Task: estimate the HSE06 result for N on the O site complexed with an O-site vacancy in monoclinic zirconium dioxide [P2₁/c] (charge 0, spin 1/2, on the O site with 4 Zr at a mean 2.21 Å and the O site with 3 Zr at a mean 2.09 Å, about C1 symmetry, nucleus: Zr with 5 O at 2.09 to 2.18 Å and 1 N at 2.12 Å, 4.14 Å from the atom with the most spin) (remark: hardly checked against measurements for such a metal; much of the isotropic part may be the PAW potential's error; the isotropic part is numerically unsure by about 3 MHz; the orbital term is left out, and may be large; the isotropic part lacks core polarization).
Answer: a_iso(⁹¹Zr) -32.0 MHz